DFT results

formula	space group	functional	result
sodium peroxide	Pm-3m	r²SCAN	√⟨v_F²⟩ 5.21 10⁵ m/s; intraband plasma frequency for a-axis polarisation 4.82 eV; plasma frequency ω<sub>p</sub> along b 4.82 eV; c-axis plasma frequency 4.82 eV
Zr<sub>4</sub>AlC<sub>3</sub>	P6<sub>3</sub>/mmc	r²SCAN	√⟨v_F²⟩ 5.47 10⁵ m/s; intraband plasma frequency for a-axis polarisation 3.60 eV; plasma frequency ω<sub>p</sub> along b 3.60 eV; c-axis plasma frequency 1.66 eV
LuCu<sub>4</sub>Al<sub>8</sub>	I4/mmm	r²SCAN	√⟨v_F²⟩ 6.67 10⁵ m/s; intraband plasma frequency for a-axis polarisation 4.43 eV; plasma frequency ω<sub>p</sub> along b 4.43 eV; c-axis plasma frequency 4.61 eV
MgAg<sub>2</sub>In	Fm-3m	r²SCAN	√⟨v_F²⟩ 14.79 10⁵ m/s; intraband plasma frequency for a-axis polarisation 7.84 eV; plasma frequency ω<sub>p</sub> along b 7.84 eV; c-axis plasma frequency 7.84 eV
Pt<sub>2</sub>Ge<sub>3</sub>	Pnma	r²SCAN	√⟨v_F²⟩ 6.80 10⁵ m/s; intraband plasma frequency for a-axis polarisation 2.04 eV; plasma frequency ω<sub>p</sub> along b 4.89 eV; c-axis plasma frequency 4.02 eV
PdTe2	P-3m1	r²SCAN	√⟨v_F²⟩ 7.92 10⁵ m/s; intraband plasma frequency for a-axis polarisation 5.87 eV; plasma frequency ω<sub>p</sub> along b 5.87 eV; c-axis plasma frequency 5.38 eV
cubic SrVO3	Pm-3m	r²SCAN	√⟨v_F²⟩ 4.14 10⁵ m/s
B2 IrAl	Pm-3m	r²SCAN	√⟨v_F²⟩ 7.38 10⁵ m/s; intraband plasma frequency for a-axis polarisation 4.38 eV; plasma frequency ω<sub>p</sub> along b 4.38 eV; c-axis plasma frequency 4.38 eV